We ran DFT-HSE06 on the (11-20) Zn2BaSb2 surface (P-3m1, No. 164) (6.8 Å film) and found that its ionization energy is 3.77 eV.
When Al5GaAs3Sb3 (Pm, No. 6) is calculated with HISS, the calculated widest gap near the Fermi level is 1.683 eV and the calculated gap between filled and empty levels is 1.683 eV.
When Na at the Ca position in a sheet of TlCaBr3 (1 in 6) is calculated with DFT-HSE06 (remark: doubtful), the ionization energy is 6.57 eV.
When the (10-10) Zn3Au2PdZr3 surface (P-62m, No. 189) (12.9 Å film) is calculated with MACE-MPA-0 (machine-learned potential), the surface energy is 1.61 J/m2.
We ran rev-vdW-DF2 on NbTaCAs (P63mc, No. 186) and found that its density of states within about 0.4 eV of the Fermi level is 0.337 states/eV per atom.
We ran vdW-DF2 on a neutral Se vacancy (site 3 of 3) in a sheet of In2Ga2Se3Te (32-atom cell, from the pure elements) (remark: doubtful: it includes the strain energy of another functional's geometry) and found that its formation energy is 1.25 eV.
When the (110) Heusler InPd2Sc surface (6.9 Å film) is calculated with rVV10, the density of states within about 0.2 eV of the Fermi level is 0.687 states/eV per atom.
We ran DFT-PBEsol on a neutral W-on-Ta antisite (next to 4 Mo, 4 Ta and 6 W) in Ta2W3Mo3 (Pmm2) (32-atom cell) and found that its density of states within about 0.4 eV of the Fermi level is 0.458 states/eV per atom.
When a neutral O vacancy (5-fold site) in K3Mn2O8 (R-3m) (26-atom cell) is calculated with DFT-HSE06, the density of states within about 0.4 eV of the Fermi level is 0.119 states/eV per atom, the spin polarisation near the Fermi level is 100 %, the net spin moment of the cell is 4 μB and the largest spin moment on one atom is 1.480 μB.
When the (11-20) BiLi2RbCl6 surface (R-3, No. 148) (6.6 Å film) is calculated with DFT (LDA) (remark: doubtful: it includes the strain energy of another functional's geometry), the surface energy is 0.23 J/m2.
When neutral H in an interstitial position in AlCu3 (P63/mmc, No. 194) (24-atom cell, Al-rich) is calculated with vdW-DF3-opt2 (remark: doubtful: it includes the strain energy of another functional's geometry), the formation energy is 0.59 eV.
We ran DFT-PBEsol on RhRu4Sc5 (P4/mmm, No. 123) and found that its elastic constant C33 is 265.0 GPa, its elastic constant C44 is 49.22 GPa, its Poisson's ratio (Hill average) is 0.328, its longitudinal speed of sound in a polycrystal is 5.557 km/s, its transverse speed of sound in a polycrystal is 2.809 km/s and its elastic Debye temperature is 372.7 K.
We ran DFT-PBEsol on the (100) surface of gadolinium oxychloride (GdOCl) (P4/nmm, No. 129) (3.9 Å film) and found that its ionization energy is 6.87 eV.
We ran DFT-r2SCAN on Ni3Si (Pm-3m) and found that its density of states within about 0.4 eV of the Fermi level is 0.595 states/eV per atom.
We ran vdW-DF3-opt2 on Zn4Cu3Ag (P4/mmm, No. 123) and found that its density of states within about 0.4 eV of the Fermi level is 0.252 states/eV per atom.
We ran DFT-HSE06 on vanadium at the Sc position in thortveitite (scandium disilicate) (1 in 8) and found that its lattice constant a is 6.464 Å, its lattice constant b is 8.486 Å, its lattice constant c is 4.677 Å, its mean distance from the doped site to its 6 nearest neighbours is 2.046 Å and its change in volume per atom is -0.963 %.